When a (10-10)-oriented surface of rhombohedral Eu₂PBr (R-3m) (3.6 Å film) is calculated with HSEsol, the maximum local spin moment is 6.987 μ_B.

When the point defect v_O⁰ (site 4 of 4) in monoclinic NaLaNiWO₆ (P2₁/m) (40-atom cell) is calculated with PBEsol, the maximum local spin moment is 1.475 μ_B.

When a (1 0 0)-oriented surface of tetragonal URh₂Ge₂ (P4/nmm) (6.2 Å film) is calculated with r2SCAN (remark: not the ground state; doubtful: the cell's symmetry or starting geometry may have kept it from a lower structure), the maximum local spin moment is 2.652 μ_B.

When the point defect Yb_Mn⁰ in cubic Yb₂MnS₄ (Fd-3m) (28-atom cell) is calculated with PBEsol, the maximum local spin moment is 3.530 μ_B.

We ran HSE12s on a (0001)-oriented surface of 1T-Li₂NiO₂ (14.8 Å film) and found that its maximum local spin moment is 1.754 μ_B.

We ran vdW-DF-C09 on monoclinic HCuOF (P2₁/c) and found that its maximum local spin moment is 0.544 μ_B.

We ran PBEsol on a (1 0 0)-oriented surface of monoclinic BaSrCrO₄ (P2₁/m) (11.1 Å film) and found that its maximum local spin moment is 1.480 μ_B.

When a neutral Na vacancy in Na2GeO3 (Cm) (36-atom cell) is calculated with r2SCAN, the maximum local spin moment is 0.231 μ_B.

When a freestanding sheet of orthorhombic VSe₂ (Cmce) (2 layers) is calculated with v2-sregTM, the maximum local spin moment is 1.028 μ_B.

We ran HSE06 on the point defect v_F⁰ in rhombohedral RaSnF₆ (R-3) (24-atom cell) (remark: doubtful: two programs disagree under PBEsol) and found that its maximum local spin moment is 0.159 μ_B.

We ran PBEsol on a (0 1 0)-oriented surface of monoclinic Gd₂Si₂O₇ (P2₁/c) (16.5 Å film) and found that its maximum local spin moment is 6.861 μ_B.

We ran HSE06 on triclinic BaFeN₃ (P-1) and found that its maximum local spin moment is 0.731 μ_B.